Within PET-MAD-S 1.6 (machine-learned potential), monoclinic HfGeSiN4 [P21/m] is found to have a maximum zone-centre phonon frequency ω_max of the modelled cell of 982.9 1/cm.
A (010) slab of orthorhombic indium(III) antimonide (InSb) [Pmmn] (thickness t = 12.2 Å) was studied in r2SCAN+D3(BJ), where its average DOS within approximately ±0.2 eV of the Fermi level equals 0.538 states/eV per atom.
The (100) surface of NbTiO4 [Cmmm] (13.4 Å film) was studied in PBE, where its average DOS within approximately ±0.2 eV of the Fermi level equals 0.491 states/eV per atom.
A (001) slab of monoclinic zirconium titanate (ZrTiO4) [P2/c] (thickness t = 10.2 Å) was studied in HSE06, where its electron affinity equals 3.27 eV.
Within WC, orthorhombic Sr2Cu3O5 [Immm] (remark: doubtful) is found to have an average DOS within approximately ±0.4 eV of the Fermi level of 0.423 states/eV per atom.
Within PET-OMat-S (machine-learned potential), a neutral Sc vacancy in trigonal Sc3AlIn2N6 [P31m] (36-atom host supercell, chemical potentials taken from the elemental phases) is found to have a ΔEf of 9.81 eV.
A sheet of Pt2Se3S was studied in PW91 (remark: doubtful: it includes the strain energy of another functional's geometry), where its mixing enthalpy ΔH_mix with respect to PtS2 and PtSe2 in the same 2D structure equals 6.694 meV atom⁻¹.
rhombohedral caesium oxide (Cs2O) [R-3m] was studied in B3LYP, where its calculated maximum gap around the Fermi energy equals 1.815 eV and its calculated energy gap between occupied and unoccupied states equals 1.815 eV. In the lab, it shows a band gap of 2.0 eV.